First-principles data

a-InGaZnO4 with OH coverage of 6.9 nm⁻², surface Ga atom (bonded to 3 O, and to N of the adsorbate; 1.2 Å below the adsorbate-free surface's top heavy atom) beside the adsorbed product of the step O-Ti(NMe2)3* + H2O → O-Ti(NMe2)2(OH)* + HNMe2 (earlier: Ti(NMe2)4 binds at O-H and loses NMe2 as HNMe2), surface coverage 0.86 nm⁻² by PBEsol ΔSCF on r2SCAN+rVV10 geometries (remark: its lab check passed, but had no case like this; one small patch, and a learned potential made the glass; the surface is metastable, as it has a lower form; its calibration, in a metal, may not carry over; the product may have lower forms) → BE(Ga 2p3/2) relative to E_vac of the surface prior to adsorption (single-line experimental calibration) 1121.75 eV
bare, unpassivated (10-10) GaN, surface Ga atom (bonded to 3 N, and to Cl of the adsorbate; 0.2 Å below the adsorbate-free surface's top heavy atom; one of 2 alike) beside reacted SiHCl3 (split into Cl2HSi (on Ga and N) and Cl (on Ga)), surface coverage 1.01 nm⁻² by PBEsol ΔSCF on r2SCAN+rVV10 geometries (remark: its lab check passed, but had no case like this; its calibration, in a metal, may not carry over; other products may be lower) → BE(Ga 2p3/2) relative to E_vac of the surface prior to adsorption (single-line experimental calibration) 1121.91 eV
bare, unpassivated (110) In0.5Ga0.5As, surface Ga atom (bonded to 3 As, and to O of the adsorbate; 0.6 Å below the adsorbate-free surface's top heavy atom) beside intact adsorbed RuO4, surface coverage 0.69 nm⁻² by HSE06 ΔSCF on r2SCAN+rVV10 geometries (remark: its lab check passed, but had no case like this; the alloy is an ordered stand-in; its calibration, in a metal, may not carry over; a bond of the surface opens) → BE(Ga 2p3/2) relative to E_vac of the surface prior to adsorption (single-line experimental calibration) 1121.76 eV
bare GaAs(110), surface Ga atom (bonded to 3 As, and to Cl of the adsorbate; 0.4 Å below the adsorbate-free surface's top heavy atom) beside intact adsorbed AlMe2Cl, coverage 0.74 per nm² by r2SCAN ΔSCF on r2SCAN+rVV10 geometries (remark: its lab check passed, but had no case like this; its calibration, in a metal, may not carry over) → BE(Ga 2p3/2) relative to E_vac of the surface prior to adsorption (single-line experimental calibration) 1121.96 eV
bare (010)-oriented β-Ga2O3 surface, surface Ga atom (bonded to 3 O, and to O of the adsorbate; 0.2 Å below the adsorbate-free surface's top heavy atom) beside intact adsorbed MeOH, surface coverage 0.73 nm⁻² by PBEsol ΔSCF on r2SCAN+rVV10 geometries (remark: its lab check passed, but had no case like this; the surface is metastable, as it has a lower form; its calibration, in a metal, may not carry over) → BE(Ga 2p3/2) relative to E_vac of the surface prior to adsorption (single-line experimental calibration) 1122.79 eV